Calculated properties

HSE06 gives a Ga atom (bonded to 1 O at 1.83 Å and 2 As at 2.40 to 2.49 Å; 0.0 Å from the defect's centre; 0.8 Å into the In0.5Ga0.5As from the interface) at a Ga dangling bond (backed by two As and one O) (charge +1; 0.8 Å into the In0.5Ga0.5As from the interface) in a stack of Al2O3/cation-terminated In0.5Ga0.5As(001) (remark: one small model of the interface; the alloy is an ordered stand-in) a gallium partial atomic charge (IAO scheme, ground state) of 0.63 e.